DFT results

Ge(100)(2×1) with 0.5 ML OH and 0.5 ML H paired on each dimer, with OH confined to one side of the row, Cl atom (in AlCl2; bonded to Al; one of 2 alike) of the adsorbed product of the step O-H* + AlCl3 → O-AlCl2* + HCl, adsorbed at a surface density of 0.78 × 10¹⁴ per cm²
functional: r²SCAN+rVV10
remark: the product may have lower forms
bond length Cl-Al: 2.11 Å
height above the adsorbate-free surface's top heavy atom: 2.8 Å